Computed values

Calculations on Ta(CH3)Cl2* → Ta(CH3)Cl* + Cl* on the Si-terminated TaSi2(10-12) surface with rev-vdW-DF2 yield a Ta-Cl distance in the transition state (breaking bond) of 3.44 Å, a magnitude of the transition state's imaginary frequency (rigid slab) of 88 cm-1, a net Bader charge on the adsorbate in the transition state of -0.27 e and a zero-point correction to the forward barrier of -0.02 eV. With rev-vdW-DF2, we obtain for Ta(CH3)Cl* → Ta(CH3)* + Cl* on the Al-terminated Al3Ta(110) surface a Ta-Cl distance in the transition state (breaking bond) of 3.79 Å, a magnitude of the transition state's imaginary frequency (rigid slab) of 34 cm-1, a net Bader charge on the adsorbate in the transition state of -1.04 e and a zero-point correction to the forward barrier of -0.02 eV.